Calculated properties

compound, space group, case, theory, remark, result
β-zirconium molybdate, -, temperature: 300, r2SCAN+rVV10, -, "lattice contribution to the thermal conductivity at 300 K, maximized over direction (Boltzmann equation, r2SCAN functional) 8.93 W/m·K; direction-averaged phonon thermal conductivity of the isotopically pure crystal at 300 K from the Boltzmann transport equation with r2SCAN 6.21 W/m·K; four-phonon (4ph) share of scattering among the phonons responsible for heat transport at 300 K from the Peierls–Boltzmann equation in r2SCAN 8.0 %; κ-weighted median phonon MFP (r2SCAN, BTE, 300 K) 40.8 nm; r2SCAN phonon thermal conductivity in the a direction at 300 K from Boltzmann transport theory 2.66 W/m·K; BTE-calculated b-direction phonon thermal conductivity κ_ph at 300 K in r2SCAN 7.45 W/m·K"
In4HgP4S, "R3m, no. 160", -, r2SCAN+rVV10, -, "lattice contribution to the thermal conductivity at 300 K, maximized over direction (Boltzmann equation, r2SCAN functional) 6.45 W/m·K"
SnMgP2, "P-4m2, no. 115", temperature: 300, r2SCAN+rVV10, -, "lattice contribution to the thermal conductivity at 300 K, maximized over direction (Boltzmann equation, r2SCAN functional) 30.37 W/m·K; direction-averaged phonon thermal conductivity of the isotopically pure crystal at 300 K from the Boltzmann transport equation with r2SCAN 29.53 W/m·K; four-phonon (4ph) share of scattering among the phonons responsible for heat transport at 300 K from the Peierls–Boltzmann equation in r2SCAN 9.4 %; κ-weighted median phonon MFP (r2SCAN, BTE, 300 K) 189.8 nm; r2SCAN phonon thermal conductivity in the a direction at 300 K from Boltzmann transport theory 30.37 W/m·K; BTE-calculated b-direction phonon thermal conductivity κ_ph at 300 K in r2SCAN 30.37 W/m·K"
gadolinium oxytelluride (Gd2O2Te), "I4/mmm, no. 139", temperature: 300, DFT-r2SCAN, without scattering by spins, "lattice contribution to the thermal conductivity at 300 K, maximized over direction (Boltzmann equation, r2SCAN functional) 6.42 W/m·K; direction-averaged phonon thermal conductivity of the isotopically pure crystal at 300 K from the Boltzmann transport equation with r2SCAN 4.98 W/m·K; r2SCAN phonon thermal conductivity in the a direction at 300 K from Boltzmann transport theory 6.42 W/m·K; BTE-calculated b-direction phonon thermal conductivity κ_ph at 300 K in r2SCAN 6.42 W/m·K; lattice contribution to the c-axis thermal conductivity at 300 K from Boltzmann transport theory at the r2SCAN level 1.97 W/m·K"
PdAsSe, "Pbcn, no. 60", temperature: 300, r2SCAN+rVV10, -, "lattice contribution to the thermal conductivity at 300 K, maximized over direction (Boltzmann equation, r2SCAN functional) 17.79 W/m·K; direction-averaged phonon thermal conductivity of the isotopically pure crystal at 300 K from the Boltzmann transport equation with r2SCAN 11.64 W/m·K; four-phonon (4ph) share of scattering among the phonons responsible for heat transport at 300 K from the Peierls–Boltzmann equation in r2SCAN 9.6 %; κ-weighted median phonon MFP (r2SCAN, BTE, 300 K) 97.6 nm; r2SCAN phonon thermal conductivity in the a direction at 300 K from Boltzmann transport theory 1.94 W/m·K; BTE-calculated b-direction phonon thermal conductivity κ_ph at 300 K in r2SCAN 14.14 W/m·K"
OsIr2PtP4Te4, "P1, no. 1", temperature: 300, DFT-r2SCAN, -, "lattice contribution to the thermal conductivity at 300 K, maximized over direction (Boltzmann equation, r2SCAN functional) 24.87 W/m·K; direction-averaged phonon thermal conductivity of the isotopically pure crystal at 300 K from the Boltzmann transport equation with r2SCAN 24.85 W/m·K; four-phonon (4ph) share of scattering among the phonons responsible for heat transport at 300 K from the Peierls–Boltzmann equation in r2SCAN 4.6 %; κ-weighted median phonon MFP (r2SCAN, BTE, 300 K) 109.0 nm; r2SCAN phonon thermal conductivity in the a direction at 300 K from Boltzmann transport theory 24.12 W/m·K; BTE-calculated b-direction phonon thermal conductivity κ_ph at 300 K in r2SCAN 21.00 W/m·K"
Cu3Au3Nb2Se8, P-43m, -, DFT-r2SCAN, -, "lattice contribution to the thermal conductivity at 300 K, maximized over direction (Boltzmann equation, r2SCAN functional) 0.67 W/m·K"
SnGa3LiP4, "P3m1, no. 156", -, r2SCAN+rVV10, -, "lattice contribution to the thermal conductivity at 300 K, maximized over direction (Boltzmann equation, r2SCAN functional) 14.34 W/m·K"
HgCd2ZnSb4, Pc, temperature: 300, DFT-r2SCAN, -, "lattice contribution to the thermal conductivity at 300 K, maximized over direction (Boltzmann equation, r2SCAN functional) 0.75 W/m·K; direction-averaged phonon thermal conductivity of the isotopically pure crystal at 300 K from the Boltzmann transport equation with r2SCAN 0.67 W/m·K; four-phonon (4ph) share of scattering among the phonons responsible for heat transport at 300 K from the Peierls–Boltzmann equation in r2SCAN 16.1 %; κ-weighted median phonon MFP (r2SCAN, BTE, 300 K) 50.3 nm; r2SCAN phonon thermal conductivity in the a direction at 300 K from Boltzmann transport theory 0.69 W/m·K; BTE-calculated b-direction phonon thermal conductivity κ_ph at 300 K in r2SCAN 0.75 W/m·K"
ScRhO3, R3c, "temperature: 300, grain: 2", DFT-r2SCAN, -, "lattice contribution to the thermal conductivity at 300 K, maximized over direction (Boltzmann equation, r2SCAN functional) 29.59 W/m·K; direction-averaged phonon thermal conductivity of the isotopically pure crystal at 300 K from the Boltzmann transport equation with r2SCAN 25.15 W/m·K; four-phonon (4ph) share of scattering among the phonons responsible for heat transport at 300 K from the Peierls–Boltzmann equation in r2SCAN 2.6 %; κ-weighted median phonon MFP (r2SCAN, BTE, 300 K) 65.4 nm; r2SCAN phonon thermal conductivity in the a direction at 300 K from Boltzmann transport theory 22.92 W/m·K; BTE-calculated b-direction phonon thermal conductivity κ_ph at 300 K in r2SCAN 22.92 W/m·K"
Cs4CdGa12Sb6P4, R-3, -, DFT-r2SCAN, -, "lattice contribution to the thermal conductivity at 300 K, maximized over direction (Boltzmann equation, r2SCAN functional) 1.45 W/m·K"
alpha-aluminum sulfide, -, -, DFT-r2SCAN, -, "lattice contribution to the thermal conductivity at 300 K, maximized over direction (Boltzmann equation, r2SCAN functional) 8.17 W/m·K"
CeBi6O12, P1, temperature: 300, DFT-r2SCAN, -, "lattice contribution to the thermal conductivity at 300 K, maximized over direction (Boltzmann equation, r2SCAN functional) 1.90 W/m·K; direction-averaged phonon thermal conductivity of the isotopically pure crystal at 300 K from the Boltzmann transport equation with r2SCAN 1.64 W/m·K; four-phonon (4ph) share of scattering among the phonons responsible for heat transport at 300 K from the Peierls–Boltzmann equation in r2SCAN 12.1 %; κ-weighted median phonon MFP (r2SCAN, BTE, 300 K) 23.0 nm; r2SCAN phonon thermal conductivity in the a direction at 300 K from Boltzmann transport theory 1.56 W/m·K; BTE-calculated b-direction phonon thermal conductivity κ_ph at 300 K in r2SCAN 1.56 W/m·K"
HgTaO3, P-4n2, -, DFT-r2SCAN, -, "lattice contribution to the thermal conductivity at 300 K, maximized over direction (Boltzmann equation, r2SCAN functional) 2.11 W/m·K"
Cs4Sn2Br3Cl9, P4mm, temperature: 300, DFT-r2SCAN, -, "lattice contribution to the thermal conductivity at 300 K, maximized over direction (Boltzmann equation, r2SCAN functional) 0.41 W/m·K; direction-averaged phonon thermal conductivity of the isotopically pure crystal at 300 K from the Boltzmann transport equation with r2SCAN 0.39 W/m·K; four-phonon (4ph) share of scattering among the phonons responsible for heat transport at 300 K from the Peierls–Boltzmann equation in r2SCAN 23.1 %; κ-weighted median phonon MFP (r2SCAN, BTE, 300 K) 7.1 nm; r2SCAN phonon thermal conductivity in the a direction at 300 K from Boltzmann transport theory 0.41 W/m·K; BTE-calculated b-direction phonon thermal conductivity κ_ph at 300 K in r2SCAN 0.41 W/m·K"
Os3Ge4As3, "Im-3m, no. 229", temperature: 300, r2SCAN+rVV10, -, "lattice contribution to the thermal conductivity at 300 K, maximized over direction (Boltzmann equation, r2SCAN functional) 13.43 W/m·K; direction-averaged phonon thermal conductivity of the isotopically pure crystal at 300 K from the Boltzmann transport equation with r2SCAN 15.45 W/m·K; four-phonon (4ph) share of scattering among the phonons responsible for heat transport at 300 K from the Peierls–Boltzmann equation in r2SCAN 2.9 %; κ-weighted median phonon MFP (r2SCAN, BTE, 300 K) 67.0 nm; r2SCAN phonon thermal conductivity in the a direction at 300 K from Boltzmann transport theory 13.43 W/m·K; BTE-calculated b-direction phonon thermal conductivity κ_ph at 300 K in r2SCAN 13.43 W/m·K"
Sc6MgSiO12, "R-3, no. 148", temperature: 300, DFT-r2SCAN, -, "lattice contribution to the thermal conductivity at 300 K, maximized over direction (Boltzmann equation, r2SCAN functional) 16.93 W/m·K; direction-averaged phonon thermal conductivity of the isotopically pure crystal at 300 K from the Boltzmann transport equation with r2SCAN 16.85 W/m·K; four-phonon (4ph) share of scattering among the phonons responsible for heat transport at 300 K from the Peierls–Boltzmann equation in r2SCAN 2.1 %; κ-weighted median phonon MFP (r2SCAN, BTE, 300 K) 60.5 nm; r2SCAN phonon thermal conductivity in the a direction at 300 K from Boltzmann transport theory 16.75 W/m·K; BTE-calculated b-direction phonon thermal conductivity κ_ph at 300 K in r2SCAN 16.75 W/m·K"
Cd2MgSb2, "I41/acd, no. 142", temperature: 300, r2SCAN+rVV10, -, "lattice contribution to the thermal conductivity at 300 K, maximized over direction (Boltzmann equation, r2SCAN functional) 0.59 W/m·K; direction-averaged phonon thermal conductivity of the isotopically pure crystal at 300 K from the Boltzmann transport equation with r2SCAN 0.56 W/m·K; four-phonon (4ph) share of scattering among the phonons responsible for heat transport at 300 K from the Peierls–Boltzmann equation in r2SCAN 19.8 %; κ-weighted median phonon MFP (r2SCAN, BTE, 300 K) 33.7 nm; r2SCAN phonon thermal conductivity in the a direction at 300 K from Boltzmann transport theory 0.59 W/m·K; BTE-calculated b-direction phonon thermal conductivity κ_ph at 300 K in r2SCAN 0.59 W/m·K"
ordered Cd0.5Zn0.5Sb1.5As0.5, "P21/c, no. 14", -, DFT-r2SCAN, -, "lattice contribution to the thermal conductivity at 300 K, maximized over direction (Boltzmann equation, r2SCAN functional) 5.15 W/m·K"
LuAlTeO6, P312, temperature: 300, DFT-r2SCAN, -, "lattice contribution to the thermal conductivity at 300 K, maximized over direction (Boltzmann equation, r2SCAN functional) 13.67 W/m·K; direction-averaged phonon thermal conductivity of the isotopically pure crystal at 300 K from the Boltzmann transport equation with r2SCAN 13.08 W/m·K; four-phonon (4ph) share of scattering among the phonons responsible for heat transport at 300 K from the Peierls–Boltzmann equation in r2SCAN 3.0 %; κ-weighted median phonon MFP (r2SCAN, BTE, 300 K) 62.5 nm; r2SCAN phonon thermal conductivity in the a direction at 300 K from Boltzmann transport theory 13.67 W/m·K; BTE-calculated b-direction phonon thermal conductivity κ_ph at 300 K in r2SCAN 13.67 W/m·K"
WIn6O12, "R-3, no. 148", -, DFT-r2SCAN, -, "lattice contribution to the thermal conductivity at 300 K, maximized over direction (Boltzmann equation, r2SCAN functional) 4.06 W/m·K"
WMoO6, Pc, temperature: 300, DFT-r2SCAN, -, "lattice contribution to the thermal conductivity at 300 K, maximized over direction (Boltzmann equation, r2SCAN functional) 8.62 W/m·K; direction-averaged phonon thermal conductivity of the isotopically pure crystal at 300 K from the Boltzmann transport equation with r2SCAN 6.24 W/m·K; four-phonon (4ph) share of scattering among the phonons responsible for heat transport at 300 K from the Peierls–Boltzmann equation in r2SCAN 6.2 %; κ-weighted median phonon MFP (r2SCAN, BTE, 300 K) 16.3 nm; r2SCAN phonon thermal conductivity in the a direction at 300 K from Boltzmann transport theory 8.62 W/m·K; BTE-calculated b-direction phonon thermal conductivity κ_ph at 300 K in r2SCAN 5.18 W/m·K"
ordered SnTe0.5Se0.5, "P21/c, no. 14", temperature: 300, r2SCAN+rVV10, -, "lattice contribution to the thermal conductivity at 300 K, maximized over direction (Boltzmann equation, r2SCAN functional) 1.40 W/m·K; direction-averaged phonon thermal conductivity of the isotopically pure crystal at 300 K from the Boltzmann transport equation with r2SCAN 1.01 W/m·K; four-phonon (4ph) share of scattering among the phonons responsible for heat transport at 300 K from the Peierls–Boltzmann equation in r2SCAN 14.6 %; κ-weighted median phonon MFP (r2SCAN, BTE, 300 K) 11.3 nm; r2SCAN phonon thermal conductivity in the a direction at 300 K from Boltzmann transport theory 1.09 W/m·K; BTE-calculated b-direction phonon thermal conductivity κ_ph at 300 K in r2SCAN 0.66 W/m·K"
Au2SiO3, "Cmcm, no. 63", temperature: 300, DFT-r2SCAN, -, "lattice contribution to the thermal conductivity at 300 K, maximized over direction (Boltzmann equation, r2SCAN functional) 10.20 W/m·K; direction-averaged phonon thermal conductivity of the isotopically pure crystal at 300 K from the Boltzmann transport equation with r2SCAN 5.17 W/m·K; four-phonon (4ph) share of scattering among the phonons responsible for heat transport at 300 K from the Peierls–Boltzmann equation in r2SCAN 16.1 %; κ-weighted median phonon MFP (r2SCAN, BTE, 300 K) 9.9 nm; r2SCAN phonon thermal conductivity in the a direction at 300 K from Boltzmann transport theory 1.89 W/m·K; BTE-calculated b-direction phonon thermal conductivity κ_ph at 300 K in r2SCAN 3.35 W/m·K"